Computed values

| formula | symmetry | case | method | remark | result |
|---|---|---|---|---|---|
| ZnGaInO4 | #10 | N-vacancy pair (NO–VIn), Ga and Zn ordered in rows, charge 0, spin 1, on the In site with 6 O at a mean 2.19 Å and the O site with 1 Ga and 3 In at a mean 2.15 Å, about C1 symmetry, nucleus: O with 1 Zn at 2.02 Å and 3 In at 2.13 to 2.17 Å, 2.97 Å from the atom with the most spin | HSE06 | - | isotropic ¹⁷O hyperfine coupling a -7.80 MHz; axial ¹⁷O hyperfine coupling b (A∥ = a + 2b) -1.82 MHz; quadrupole coupling eQVzz/h of ¹⁷O 0.81 MHz; field-gradient asymmetry η 0.86; net spin on the atom (in its Voronoi cell) 0.031 electrons; net s spin on the atom (in its PAW sphere) 0.002 electrons |
| θ-Al2O3 | - | N-on-O substitution (NO), charge +2, spin 1/2, on the O site with 3 Al at a mean 1.83 Å, about C1 symmetry, nucleus: O with 3 Al at 1.73 to 1.87 Å, 2.7 Å from the atom with the most spin | PBEsol on HSE06 geometries | - | isotropic ¹⁷O hyperfine coupling a -5.90 MHz; axial ¹⁷O hyperfine coupling b (A∥ = a + 2b) -5.22 MHz; quadrupole coupling eQVzz/h of ¹⁷O 3.44 MHz; net spin on the atom (in its Voronoi cell) 0.030 electrons |
| monoclinic HfO2 | #14 | N-N pair (N_{i}–N_{i}), charge +1, spin 1/2, about C1 symmetry, nucleus: O with 1 N at 1.44 Å and 3 Hf at 2.13 to 2.33 Å, 2.17 Å from the atom with the most spin | HSE06 | this charge is never the stable one | isotropic ¹⁷O hyperfine coupling a -11.9 MHz; axial ¹⁷O hyperfine coupling b (A∥ = a + 2b) -19.8 MHz; quadrupole coupling eQVzz/h of ¹⁷O -12.4 MHz; field-gradient asymmetry η 0.15; net spin on the atom (in its Voronoi cell) 0.094 electrons; net s spin on the atom (in its PAW sphere) 0.002 electrons |
| rutile TiO2 | - | Ga-on-Ti substitution (GaTi), charge 0, spin 1/2, about C1 symmetry, nucleus: O with 3 Ti at 1.92 to 2.01 Å, 2.74 Å from the atom with the most spin, mean of 2 alike | PBEsol on HSE06 geometries | - | isotropic ¹⁷O hyperfine coupling a -2.12 MHz; axial ¹⁷O hyperfine coupling b (A∥ = a + 2b) -5.18 MHz; quadrupole coupling eQVzz/h of ¹⁷O 0.99 MHz; net spin on the atom (in its Voronoi cell) 0.032 electrons |
| c-In2O3 | - | Fe-on-In substitution (FeIn), charge +1, spin 2, on the In site with 6 O at a mean 2.19 Å, about C2 symmetry, nucleus: O with 1 Fe at 1.87 Å and 3 In at 2.29 to 2.39 Å, 1.87 Å from the atom with the most spin, mean of 2 alike | DD-PBE0 on HSE06 geometries | - | isotropic ¹⁷O hyperfine coupling a -5.49 MHz; axial ¹⁷O hyperfine coupling b (A∥ = a + 2b) 5.10 MHz; quadrupole coupling eQVzz/h of ¹⁷O -6.08 MHz; net spin on the atom (in its Voronoi cell) -0.009 electrons |
| α-quartz SiO2 | #154 | Al-N pair (AlSi–NO), charge +1, spin 1/2, about C1 symmetry, nucleus: O with 1 N at 1.34 Å and 1 Si at 1.73 Å, 1.34 Å from the atom with the most spin | DD-PBE0 on HSE06 geometries | - | isotropic ¹⁷O hyperfine coupling a -41.4 MHz; axial ¹⁷O hyperfine coupling b (A∥ = a + 2b) -47.1 MHz; quadrupole coupling eQVzz/h of ¹⁷O -13.5 MHz; net spin on the atom (in its Voronoi cell) 0.247 electrons |
| ordered Hf0.5Zr0.5O2 | #7 | Ge-on-Hf substitution (GeHf), polar orthorhombic phase, Hf and Zr in alternate (001) planes, charge -1, spin 1/2, about C1 symmetry, nucleus: O with 2 Zr at 2.12 to 2.19 Å, 1 Hf at 2.20 Å and 1 Ge at 2.31 Å, 2.31 Å from the atom with the most spin | HSE06 | this charge is never the stable one | isotropic ¹⁷O hyperfine coupling a -76.7 MHz; axial ¹⁷O hyperfine coupling b (A∥ = a + 2b) -12.9 MHz; quadrupole coupling eQVzz/h of ¹⁷O 1.06 MHz; field-gradient asymmetry η 0.46; net spin on the atom (in its Voronoi cell) 0.090 electrons; net s spin on the atom (in its PAW sphere) 0.009 electrons |
| hafnon (HfSiO4) | - | N-vacancy pair (NO–VO), charge +2, spin 1/2, about Cs symmetry, nucleus: O with 1 Si at 1.63 Å and 2 Hf at 2.14 to 2.19 Å, 2.95 Å from the atom with the most spin, mean of 2 alike | DD-PBE0 on HSE06 geometries | - | isotropic ¹⁷O hyperfine coupling a -1.42 MHz; axial ¹⁷O hyperfine coupling b (A∥ = a + 2b) -1.15 MHz; net spin on the atom (in its Voronoi cell) 0.005 electrons |
| baddeleyite (ZrO2) | - | oxygen divacancy (VO–VO), charge +1, spin 1/2, on the O site with 4 Zr at a mean 2.21 Å and the O site with 3 Zr at a mean 2.09 Å, about C1 symmetry, nucleus: O with 4 Zr at 2.12 to 2.34 Å, 4.43 Å from the atom with the most spin | HSE06 | - | isotropic ¹⁷O hyperfine coupling a -7.13 MHz; axial ¹⁷O hyperfine coupling b (A∥ = a + 2b) -4.16 MHz; quadrupole coupling eQVzz/h of ¹⁷O 0.52 MHz; field-gradient asymmetry η 0.81; net spin on the atom (in its Voronoi cell) 0.066 electrons; net s spin on the atom (in its PAW sphere) 0.001 electrons |
| rutile SnO2 | #136 | N-H pair (N_{O}–H_{i}), charge +1, spin 1/2, about Cs symmetry, nucleus: O with 3 Sn at 2.06 to 2.07 Å, 2.93 Å from the atom with the most spin, mean of 2 alike | r2SCAN on HSE06 geometries | a lower, rearranged state exists; in a test radical the isotropic part was over 25% off the all-electron value | isotropic ¹⁷O hyperfine coupling a -0.52 MHz; axial ¹⁷O hyperfine coupling b (A∥ = a + 2b) -1.99 MHz |
| wurtzite ZnO | - | P-on-O substitution (PO), charge 0, spin 1/2, about C1 symmetry, nucleus: O with 4 Zn at 1.97 to 1.99 Å, 3.29 Å from the atom with the most spin | r2SCAN on HSE06 geometries | in a test radical the isotropic part was over 25% off the all-electron value | isotropic ¹⁷O hyperfine coupling a -15.1 MHz; axial ¹⁷O hyperfine coupling b (A∥ = a + 2b) -6.85 MHz |
| B1 MgO | - | O self-interstitial (O_{i}), charge +1, spin 1/2, about C2h symmetry, nucleus: O with 6 Mg at 2.10 to 2.13 Å, 2.58 Å from the atom with the most spin, mean of 4 alike | DD-PBE0 on HSE06 geometries | - | isotropic ¹⁷O hyperfine coupling a -5.22 MHz; axial ¹⁷O hyperfine coupling b (A∥ = a + 2b) -5.12 MHz; quadrupole coupling eQVzz/h of ¹⁷O -0.49 MHz; net spin on the atom (in its Voronoi cell) 0.028 electrons |
| β-Si3N4 | - | C-O pair (CSi–ON), charge 0, spin 1/2, on the N site with 3 Si at a mean 1.73 Å, about Cs symmetry, nucleus: O with 2 Si at 1.64 Å, part of the defect, 2.79 Å from the atom with the most spin | DD-PBE0 on HSE06 geometries | - | isotropic ¹⁷O hyperfine coupling a 0.27 MHz; axial ¹⁷O hyperfine coupling b (A∥ = a + 2b) -0.36 MHz; quadrupole coupling eQVzz/h of ¹⁷O -5.66 MHz; net spin on the atom (in its Voronoi cell) 0.001 electrons |
| cubic Y2O3 | #206 | F-on-O substitution (FO), charge 0, spin 1/2, about C1 symmetry, nucleus: O with 4 Y at 2.21 to 2.29 Å, 2.21 Å from the atom with the most spin | DD-PBE0 on HSE06 geometries | this charge is never the stable one | isotropic ¹⁷O hyperfine coupling a -13.2 MHz; axial ¹⁷O hyperfine coupling b (A∥ = a + 2b) -3.64 MHz; quadrupole coupling eQVzz/h of ¹⁷O 0.79 MHz; net spin on the atom (in its Voronoi cell) 0.060 electrons |
| Si2N2O | Cmc21 | vacancy of Si, charge -3, spin 1/2, about C1 symmetry, nucleus: O with 2 Si at 1.61 to 1.67 Å, 2.73 Å from the atom with the most spin | HSE06 | - | isotropic ¹⁷O hyperfine coupling a -5.12 MHz; axial ¹⁷O hyperfine coupling b (A∥ = a + 2b) -1.86 MHz; quadrupole coupling eQVzz/h of ¹⁷O -4.54 MHz; field-gradient asymmetry η 0.40; net spin on the atom (in its Voronoi cell) 0.009 electrons; net s spin on the atom (in its PAW sphere) 0.001 electrons |